Li2SrSiSe4 [I-42m]
functional: r2SCAN+rVV10
ρ: 3.97 g cm⁻³
energy relative to the most stable decomposition products: -28 meV per atom
atomisation energy per atom: 3.99 eV atom⁻¹